Crystal & Symmetry & Theory & Minimum direct band gap (evGW0) [eV] \\
\hline
monoclinic BiScO₄ & P2/c, no. 13 & evGW0 from r²SCAN & 2.96 \\
Sc6WO12 & R-3 & evGW0 from r²SCAN & 5.42 \\
orthorhombic ZnHfN₂ & Pna2₁, no. 33 & evGW0 from r²SCAN & 4.44 \\
orthorhombic Al₅As₃S₃ & Pmm2, no. 25 & evGW0 from r²SCAN & 2.97 \\